Simulation summary

[optB88-vdW//rev-vdW-DF2] loss of one Br atom from adsorbed MoO2Br2 to the Mo(110) surface, leaving MoO2Br* and Br*, at a hydrogen precoverage of 5.3 atoms per nm², surface cell area 1.12 nm² (remark: the same calculation in rev-vdW-DF2 missed its lab check on clean surfaces' barriers; it may split as it lands): forward barrier E_a,fwd, referenced to the adsorbed reactant = 0.40 eV